ωB97M-V/SMD//B3LYP-D4 run on the third transition state in the aqueous cleavage of the Zr-O bond of Zr(OH)3-OZr(OH)3 (a cluster model of ZrO2) by HF with H3O⁺, 3 further explicit waters, etchant at 1 mol/L, its parts already together, a path on which the metal first binds the new group; at this point: Zr-O breaks finished: Wiberg bond index (WBI) for the Zr-O bond to the departing group = 0.05, central Zr atomic charge (IAO) = 1.85 e, IAO charge q(O) of the leaving atom = -0.81 e